Hf8C2O (C2/m) by r2SCAN → net spin moment 0.00 μB per atom
KGd(CO3)2 (C2/c, No. 15), gap: HSE06, wavelength: 589, thickness: 500 by an independent-particle absorption spectrum (r2SCAN+rVV10, shifted to HSE06's gap) → computed energy of the absorption threshold above the fundamental gap 0.08 eV, real part of the complex refractive index at 589 nm 1.66, optical birefringence at 589 nm 0.129
AlSiTe (R-3m), (0001) surface by r2SCAN → surface energy γ 0.03 J/m^2
Al2GeS (I-42d, No. 122) by r2SCAN → cell volume per atom 21.9 Å³/atom
WFe3Al2 (Cmmm) by r2SCAN → compression modulus 176 GPa
wurtzite-stannite Cu2HgGeS4 by r2SCAN → density 5.51 g cm⁻³, energy above the convex hull of competing phases 1 meV/atom, atomization energy per atom 3.37 eV/atom [expt.: density 5.526 g/cm³ (wurtz-stannite, 300 K, X-ray)]
(001) Gd4C2I5 surface (Immm, No. 71) by r2SCAN → surface energy γ 0.05 J/m^2
Fe3NiAs8 (P2/m, No. 10) by r2SCAN → computed VBM–CBM gap 0.00 eV
rutile SnO2 (P42/mnm, No. 136), N replacing O (N_O) by the study of a defect (r2SCAN, against HSE06's band edges) → ΔH_f of the defect at E_F = E_VBM + E_g/2 in its most favorable growth limit 2.72 eV
KNd2AgS4 (Cmcm, No. 63) by r2SCAN+rVV10 → minimum CB to CB+1 separation ΔE_min around the CBM 0.00 eV, m*_e along the lightest axis 0.35 m0, largest principal value of the conduction-band effective mass tensor 7.22 m0, magnitude of the exchange splitting of the conduction band edge 0.00 eV, CB to CB+1 separation ΔE at the CBM k-point 0.07 eV, smallest separation ΔE_min to the next band for near-edge hole states 0.08 eV
orthorhombic SiSe2 (Ibam, No. 72), Br replacing Se (Br_Se) by the study of a defect (r2SCAN+rVV10, against HSE06's band edges) → ΔH_f of the defect at E_F = E_VBM + E_g/2 in its most favorable growth limit 1.41 eV
ilmenite-type ZnGeO3 by r2SCAN, averaged at 300 K, over all directions → average hole effective mass 3.03 m0